formula; symmetry; method; result
MoTa3C2; P3m1, #156; DFT (r2SCAN); lowest optical phonon frequency at Γ (imaginary shown as negative) 74.33 cm⁻¹
LaLi; P4/mmm, #123; DFT-PBE; theoretical band gap E_g 0.00 eV